the reaction CCCC* → 2 C2* on Sc/Si-terminated ScSi(010) (axes c < a < b) was studied in r2SCAN+rVV10//rev-vdW-DF2 (remark: not checked against measurements), where its reaction energy with each species adsorbed separately equals -0.47 eV.
Within transition-state theory on HSE06-D3(BJ)//r2SCAN+rVV10, the etch step *TiF + HF(g) → *TiF-F + H (on 1 O), where F is shared with Ti (HF splitting its H-F bond) on fluorinated anatase TiO2(101) with 5.2 terminal and 5.2 bridging F per nm² (at a site with one Ti that starts bonded to O at 1.86, O at 1.93, O at 1.93, O at 1.96, O at 2.00 and F at 1.98 Å, 1.16 nm² cell) (remark: not checked against measurements) is found to have a base-10 logarithm of the reaction rate in s⁻¹ per unoccupied site, starting from the gaseous reactant at 1 Torr and 25 °C of -25.4, a base-10 logarithm of the reaction rate in s⁻¹ per unoccupied site, starting from the gaseous reactant at 1 Torr and 250 °C of -13.6, a base-10 logarithm of the reaction rate in s⁻¹ per unoccupied site, starting from the gaseous reactant at 1 Torr and 600 °C of -7.2, a base-10 logarithm of the first-order rate constant in s⁻¹ for reaction of the adsorbed reactant at 25 °C of -18.8 and a base-10 logarithm of the first-order rate constant in s⁻¹ for reaction of the adsorbed reactant at 250 °C of -5.9.
Within optB88-vdW//rev-vdW-DF2, SiHCl2 adsorbed on Si-terminated NbSi2(10-12) precovered with 13.7 Si per nm² (1.53 nm² cell) (remark: the same calculation in rev-vdW-DF2 missed its lab check on clean surfaces; the surface itself rearranges; the layer has a lower arrangement that the search missed) is found to have a ΔEf (vs. HCl(g), SiH4(g), H2(g)) of -2.70 eV and a coverage-induced change in adsorption energy from the clean surface (positive if weaker) of -0.19 eV.
The reaction N2H4(g) → N2H3* + H* (dissociative adsorption; N2H3 goes to the Al atom and H to the N atom) at two bonded surface atoms (bare Al and bare N) on bare (11-20) face of AlN (slab area 1.07 nm² per cell) was studied in r2SCAN+rVV10 (remark: charges from the smooth valence density), where its Q_Bader (gas-derived atoms, transition state) equals -0.17 e and its summed Bader charge of the atoms from the gas phase in the adsorbed-product state equals -0.41 e.
A Mg–S defect pair (Mg_Si–S_O) in quartz (SiO2) in P3_221, #154 (charge -1, spin 1/2, about C1 symmetry, nucleus: S with 1 Si at 2.08 Å and 1 Mg at 2.53 Å, part of the defect and with the most spin) was studied in PBEsol on HSE06 geometries (remark: the sign means little, as η is near 1), where its e²Qq/h of ³³S equals -32.8 MHz.
The etch step (*Si)2(*SiH)Si• + C2F6(g) → (*Si)2(*SiH)SiF + CF3(CF2)(g) (the dangling bond taking F from C2F6) on H-terminated Si(100)-(2×1) (one H per dimer atom) (supercell cross-section 1.18 nm²) was studied in r2SCAN+rVV10, where its Si-F distance at the transition state (a bond that the reaction forms) equals 2.07 Å, its fluorine–carbon separation in the transition state for the bond that breaks equals 1.68 angstrom and its lower bound for the imaginary wavenumber at the transition state equals 701 1/cm.
Within PBEsol ΔSCF on r2SCAN+rVV10 geometries, an N atom (bonded to 2 C and Hf; accepting an H bond from O; one of 2 alike) of intact adsorbed HfCp(NMe2)3 on hydroxyl-covered monoclinic HfO2(-111) with OH densities of 2.3 nm⁻² (terminal) and 2.3 nm⁻² (bridging) (0.76 nm⁻² coverage) (remark: not checked against measurements) is found to have a N 1s CLS referenced to N bonded to 2 C and Hf in free CpHf(NMe2)3, average of 3 like atoms of 0.21 eV.
Within optB88-vdW//rev-vdW-DF2, NiCl2* decomposition to NiCl* + Cl* over Ni/Si-terminated NiSi(111) with 2.6 atoms/nm² of predeposited silicon (cell cross-section 1.16 nm^2) (remark: the same calculation in rev-vdW-DF2 missed its lab check on clean surfaces' barriers) is found to have an activation energy of the reverse reaction from the separately adsorbed products of 0.81 eV, an Ea,app (from the gas-phase reactant) of -3.31 eV and a transition-state energy relative to that on the clean surface, both referenced to the gas phase of 0.51 eV.
Within HSE06, Sn at the Y position in C-type Y2O3 (Y site with 6 O ligands, mean bond length 2.28 Å, net spin moment 1 μB when the charge is 0 and 0 μB when it is -1) (remark: one charge is never the lowest (negative U); such values missed their lab check) is found to have a structural relaxation energy of the q = 0 state from the atomic positions of the q = -1 state of 1.39 eV, a Huang–Rhys factor in charge state 0, starting from the geometry of charge state -1 of 36, an effective harmonic phonon energy of the q = 0 potential energy curve in the 0/-1 configuration coordinate diagram of 34 meV, a structural relaxation energy of the q = -1 state from the atomic positions of the q = 0 state of 1.37 eV, a Huang–Rhys factor in charge state -1, starting from the geometry of charge state 0 of 36 and an effective harmonic phonon energy of the q = -1 potential energy curve in the 0/-1 configuration coordinate diagram of 33 meV.
a Ga vacancy near the interface of pseudomorphic Al0.5Ga0.5N on GaN(0001) (1.0 Å into the Al0.5Ga0.5N from interface 2, the N face, (000-1), of GaN against Al0.5Ga0.5N, at a site bonded to 4 N) was studied in HSE06 (remark: one site in one model; this method missed its lab check), where its Fermi-contact term A_iso for N-14, atom of highest spin density, q = -1 equals 18.9 MHz.
Within rev-vdW-DF2, the reaction MoO2Br2* → MoO2Br* + Br* on Mo(321) precovered with 10.8 H per nm² (1.11 nm² cell) (remark: this method missed its lab check on clean surfaces' barriers; the layer rearranges into a higher form than its reference, and a lower one may exist) is found to have an Ea,app (from the gas-phase reactant) of -4.87 eV.
Within PBE0-D3(BJ)/SMD//B3LYP-D4 with 12 explicit outer waters, the aqueous equilibrium [Rh(H2O)6]³⁺ + C2H7NO ⇌ [Rh(C2H7NO)(H2O)4]³⁺ + 2 H2O (ligand, in any protonation state: ethanolamine) (remark: the same calculation in ωB97M-V/SMD missed its lab check; the method's mean absolute error on like measurements is 3.3 log units) is found to have a log stability constant (log₁₀ K) at 25 °C of 15.1.
Within transition-state theory on PBEsol with r2SCAN+rVV10's prefactor, an isolated Ag atom adsorbed at the B-type ledge of Zn(0001) (triangular microfacet geometry) (remark: the same calculation in r2SCAN+rVV10 missed its lab check on barriers; only a scale, as the barrier is under 3 kT) is found to have a terrace hopping rate per path at 25 °C of 8.8e+11 s⁻¹, a terrace hopping rate per path at 100 °C of 9.5e+11 s⁻¹, a terrace hopping rate per path at 250 °C of 1e+12 s⁻¹ and a terrace hopping rate per path at 400 °C of 1.1e+12 s⁻¹.
Within HSE06 on r2SCAN+rVV10 geometries, HfO2 (polar orthorhombic Pca2₁) doped with Be on 3.12% of the cation sublattice and charge-balanced by vacancies on 1.56% of O sites ((111) layer under equibiaxial strain of +2%, one Hf31BeO63 special quasi-random cell, domain-wall-free switching through Pbcm with oxygen displaced across the cation layers) is found to have a theoretical E_gap (at the transition state) of 4.94 eV.
Within HSE06, Fe at the Zn position in MgZn3Se4 in P-43m, #215 (alloy with an ordered atomic arrangement) (remark: this method missed its lab check) is found to have a q_max (stable charge states) of 1 e and a lowest value of q among the stable charge states of 0.00 e.
A surface O atom (bonded to 4 La; 1.1 Å below the adsorbate-free surface's top heavy atom) beside reacted EtSH (split into C2H5S (on La) and H (on O)) on pristine (0001) facet of hexagonal-phase La2O3 (0.83 nm⁻² coverage) was studied in PBEsol ΔSCF on r2SCAN+rVV10 geometries (remark: its lab check passed, but had no case like this; other products may be lower; a little less sure, as it converged slowly), where its O 1s BE (vs. E_vac of the adsorbate-free surface, one-point calibration to experiment) equals 533.17 eV.